Simulation summary

At the HSE06 level, the (010) surface of Ag2HgSiSe3Te [Cm] (8.3 Å film) shows a theoretical minimum vertical band gap of 2.094 eV.
At the HSE06 level, a (001) slab of Pb3SeTe2 [P4/nmm] (18.8-Å-thick slab) shows a theoretical minimum vertical band gap of 1.161 eV.
According to HSE06, CsCdAs (cesium cadmium arsenide) [P4/nmm] has a theoretical minimum vertical band gap of 0.887 eV and a reciprocal of the direction-averaged inverse hole effective mass of 0.445 mₑ.
According to vdW-DF-cx, ordered Sc0.6Ga0.2Al0.2N [Imm2] has a theoretical minimum vertical band gap of 1.041 eV.